First-principles data

NiCoCr6V2Nb2 in P2/m by MACE-MPA-0 (machine-learned potential) -> bulk modulus B 187 GPa
Mn5WZr4 in P4/mmm, constrained to the Ti4WMn5 lattice by PBEsol -> DOS near E_F (about ±0.2 eV) 0.808 states/eV per atom, near-E_F spin polarization -13.73 %, arithmetic mean of the Voigt and Reuss shear moduli 102.3 GPa, VRH Young's modulus 278.1 GPa, stiffness matrix element C11 540.3 GPa, stiffness matrix element C12 228.7 GPa